WCoB (Pnma) by r2SCAN → shear modulus 215 GPa, Young's modulus 537 GPa
LuFe2O4 (P2/m) by r2SCAN+U → shear modulus 58 GPa, Young's modulus 157 GPa
ReTi5Ba2O14 (R-3m, #166) by r2SCAN+U → shear modulus 114 GPa, Young's modulus 283 GPa
ZrHfMg2O6 (R3, #146) by r2SCAN → shear modulus 80 GPa, Young's modulus 205 GPa